First-principles data

rev-vdW-DF2 gives Ga2Se2S (Imm2) a magnetic moment of 0.0 μB per atom.

r2SCAN predicts that the Ag₂CdSiTeSe₃ (100) surface (P1) has a specific surface energy of 0.3 J/m2.